DFT results

ωB97M-V/SMD//B3LYP-D4 with no outer waters predicts that Hf(C2O4)(OH)3(H2O)⁻ (aq) (distorted octahedral, singlet, ligand bound by 2 carboxyl O; ligand, in any protonation state: oxalate) has a lowest Wiberg bond index (WBI) among the Hf–carboxyl O bonds of 0.42, a highest Hf–O(carboxyl) Wiberg bond order of 0.43, a lowest Hf–OH Wiberg bond index of 0.82, a Hf–OH Wiberg bond order (highest value) of 0.84 and a Wiberg bond index (WBI) of the Hf–water bond of 0.28. ωB97M-V/SMD//B3LYP-D4 with no outer waters predicts that [Hf(C2H3O2)2(OH)2(H2O)2](aq) (pentagonal bipyramidal, singlet, ligand bound by 3 carboxyl O; ligand, in any protonation state: acetate) has a lowest Wiberg bond index (WBI) among the Hf–carboxyl O bonds of 0.35, a highest Hf–O(carboxyl) Wiberg bond order of 0.46, a lowest Hf–OH Wiberg bond index of 0.79, a Hf–OH Wiberg bond order (highest value) of 0.88 and a Wiberg bond index (WBI) of the Hf–water bond of 0.35.